First-principles data

compound, symmetry, theory, result
ordered Sn2.5Ge0.5Sb2, "I4/mmm, tetragonal", r2SCAN+rVV10, ρλ along the worst axis 11.0 ×10⁻¹⁶ Ω m²
Y6Fe2In, "Immm, orthorhombic", DFT-r2SCAN, ρλ along the worst axis 64.4 ×10⁻¹⁶ Ω m²; transport spin polarization -1 %
Mg4Ir3Cu, I4/mmm, DFT-r2SCAN, ρλ along the worst axis 14.0 ×10⁻¹⁶ Ω m²
Mg14GaSi, "P-6m2, hexagonal", DFT-r2SCAN, ρλ along the worst axis 15.2 ×10⁻¹⁶ Ω m²